Calculated properties

Ir(111), with a quarter layer of O in fcc hollows (2×2), surface O atom (bonded to Ir, and to Ti of the adsorbate; 0.8 Å above the adsorbate-free surface's top heavy atom) beside intact adsorbed TiI4, coverage 0.98 per nm²; r2SCAN+rVV10 (remark: at best metastable, as a reacted form is lower; a bond of the surface opens); length of the O–Ir bond: 2.02 Å; surface–adsorbate O–Ti bond length: 1.73 Å